First-principles data

compound; space group; case; method; remark; result
HfSiO4; I41/amd; F on O's site next to Ti on Hf's site, charge 0, spin 1/2, about Cs symmetry, nucleus: Ti with 7 O at 2.01 to 2.33 Å, part of the defect and with the most spin; DD-PBE0 on HSE06 geometries; "transition-metal guests' couplings missed their lab check; much of the isotropic part may be the PAW potential's error; the orbital term is left out, and may be large"; isotropic hyperfine parameter a for ⁴⁷Ti 46.2 MHz
(101) surface of α-cristobalite SiO2 with 4.9 NH2 groups per nm²; -; band of the rock of NH2 bonded to Hf and Si (one mode per cell) at the reacting site after the step N-H* + Hf(NEtMe)4 → N-Hf(NEtMe)3* + HNEtMe, cell area 1.6 nm²; r2SCAN+rVV10; "one of several forms of this termination; the product may have lower forms; less sure, as it couples to atoms that were held"; contribution of the assigned motion to the band 40 %
interstitial H near the interface of HfO2 on Ga-terminated GaAs(001); -; 2.5 Å into the GaAs from interface 2, the lower cation-terminated (001) face of GaAs against HfO2, bonded to 1 As at charge +1, bonded to 1 Ga at charge -1, Fermi level at the VBM of GaAs, against H2 molecules; HISS; "one site in one model; its depth differs with its charge; not checked against measurements"; E^f (q = -1) 2.63 eV
the aqueous cleavage of the Y-O bond of Y(OH)2(H2O)-OSi(OH)3 (a cluster model of a silicate of Y) by HCl; -; 3 further explicit waters, etchant at 1 mol/L, its parts already together, a path on which the metal first binds the new group; LC-ωPBE-D3(BJ)/SMD//B3LYP-D4; "this method missed its lab check; includes the metal's uptake of water; the metal may hold too few waters; forms with a further bridge, which can be much lower, were left out"; Gibbs energy ΔG of the post-reactive complex relative to the reactants at infinite separation (25 °C) -87.5 kJ mol⁻¹
amorphous Ga2O3; -; reaction Ga-O + HF → Ga-F + H-O of one molecule with one Ga-O bond, at one 1.84 Å bond picked for a low transition state, with the attacked Ga bonded to 4 O, and the leaving O to 3 Ga at angles of 94° and 118° to the bond; r2SCAN+rVV10; "barely checked against measurements; a learned potential made the glass; probably about 0.2 eV too low, to judge by coupled cluster on molecules; the search is unsure in glasses with a metal; the attacked bond doesn't fully break"; "ETS (vs. free gas + empty glass) -0.40 eV; barrier to reaction from the molecule's energetically most favourable state beside the bond 0.12 eV"
monolayer H-MoTe2 on a polar monolayer of α-In2Se3; -; 2×2 on √3×√3 cells, rotated by 30°, the polar layer strained to fit, as the polar layer's dipole switches from away from H-MoTe2 to toward it; r2SCAN+rVV10; "not checked against measurements; rough, as the gap is nearly or fully closed"; change in the electrostatic potential step ΔV (vacuum above minus vacuum below) 2.239 V
cubic Sc2O3; Ia-3; interstitial Mo; DD-RSH-CAM; -; r_min(Mo–O), charge state q = 0 2.19 Å
hexagonal lanthanum sesquioxide; No. 164; strontium-on-lanthanum substitution next to an yttrium-on-lanthanum substitution (SrLa–YLa), net charge -1 e; r²SCAN; -; "net atomic charge from Bader analysis for one O atom 3.4 Å from the center of the defect -1.45 e; net atomic charge from Bader analysis for one O atom 3.5 Å from the center of the defect -1.45 e; net atomic charge from Bader analysis for one O atom 4.0 Å from the center of the defect -1.39 e; net atomic charge from Bader analysis for one O atom 4.1 Å from the center of the defect -1.38 e; net atomic charge from Bader analysis for one O atom 4.2 Å from the center of the defect -1.38 e; net atomic charge from Bader analysis for one La atom 4.2 Å from the center of the defect 2.09 e"